{"formula": "BeZrO3", "sg": "R-3c", "xc": "HSE", "net magnetic moment μ [μB/atom]": 0.00}
{"formula": "V6SiAs", "sg": "F4132", "xc": "r2SCAN+rVV10", "net magnetic moment μ [μB/atom]": 0.00}
{"formula": "Al32O47", "sg": "P1", "xc": "r²SCAN", "net magnetic moment μ [μB/atom]": 0.00}
{"formula": "NiCu3", "sg": "Pm-3m", "xc": "r²SCAN", "net magnetic moment μ [μB/atom]": 0.00}